Computed values

crystal	symmetry	system	functional	result
Ru1 Se1 Te1	Pmn21	(0 1 0) slab, 6.2-Å-thick slab	PBEsol	mean distance to the nearest neighbour 2.431 Å; distance between the film's outermost nuclei 4.820 Å; shortest distance between two atoms 2.342 Å
Pb1 S1 Se1 Zn1	P63mc	(10-10) slab, 6.8-Å-thick slab	r²SCAN	mean distance to the nearest neighbour 2.494 Å; distance between the film's outermost nuclei 8.145 Å; shortest distance between two atoms 2.285 Å
Co1 Fe1 Mn1	I4mm	(1 0 0) slab, 4.2-Å-thick slab	PBEsol	mean distance to the nearest neighbour 2.390 Å; distance between the film's outermost nuclei 2.879 Å; shortest distance between two atoms 2.341 Å
Al3 Ru2	-	(001) slab, thickness ≈ 7 Å, Co substituted for the outermost Al	PBE	mean distance to the nearest neighbour 2.541 Å; height between the outermost atoms 5.383 Å; distance from a replaced site to the nearest atom of the rest of the film 2.516 Å
Pb3C2Ge	P3m1	(11-20) surface, 8.0 Å film	PBE	mean distance to the nearest neighbour 2.323 Å; distance between the film's outermost nuclei 6.692 Å; shortest distance between two atoms 2.229 Å
CoPdGe	P4/nmm	(100) surface, 8.9 Å film	PBEsol	mean distance to the nearest neighbour 2.390 Å; distance between the film's outermost nuclei 7.379 Å; shortest distance between two atoms 2.319 Å
CdHg2Te3	Imm2	(010) surface, 6.9 Å film	PBEsol	mean distance to the nearest neighbour 2.774 Å; distance between the film's outermost nuclei 4.963 Å; shortest distance between two atoms 2.759 Å
fully lithiated graphite (LiC6)	-	(10-10) slab, 7.5-Å-thick slab	PBEsol	mean distance to the nearest neighbour 1.487 Å; distance between the film's outermost nuclei 6.109 Å; shortest distance between two atoms 1.292 Å
BaScGeSi	-	(010) film, about 8 Å thick (on the ordered crystal's own axes), with Pb for the outermost Ge	PBE	mean distance to the nearest neighbour 2.791 Å; height between the outermost atoms 7.229 Å; distance from a replaced site to the nearest atom of the rest of the film 2.732 Å
Co1 Ge1 Ni1 Si1	Pmc21	(0 1 0) slab, 11.6-Å-thick slab	PBEsol	mean distance to the nearest neighbour 2.263 Å; distance between the film's outermost nuclei 10.32 Å; shortest distance between two atoms 2.217 Å
NbMoB4	P6/mmm	(11-20) surface, 7.7 Å film	PBEsol	mean distance to the nearest neighbour 1.956 Å; distance between the film's outermost nuclei 6.177 Å; shortest distance between two atoms 1.718 Å
Cu2GeTe3	Imm2	(100) surface, 8.5 Å film	PBEsol	mean distance to the nearest neighbour 2.531 Å; distance between the film's outermost nuclei 6.945 Å; shortest distance between two atoms 2.487 Å
Sn2SeTe	R-3m	(11-20) surface, 6.5 Å film	r²SCAN	mean distance to the nearest neighbour 2.945 Å; distance between the film's outermost nuclei 4.351 Å; shortest distance between two atoms 2.849 Å
Co2 Fe1	P-6m2	(11-20) slab, 3.7-Å-thick slab	PBEsol	mean distance to the nearest neighbour 2.352 Å; distance between the film's outermost nuclei 2.440 Å; shortest distance between two atoms 2.308 Å
HfO2	Pca21	(010) surface, 10.0 Å film	PBEsol	mean distance to the nearest neighbour 2.043 Å; distance between the film's outermost nuclei 9.181 Å; shortest distance between two atoms 1.959 Å
Mg1 N2 Si1	R-3m	(11-20) slab, 4.2-Å-thick slab	r²SCAN	mean distance to the nearest neighbour 1.883 Å; distance between the film's outermost nuclei 3.106 Å; shortest distance between two atoms 1.749 Å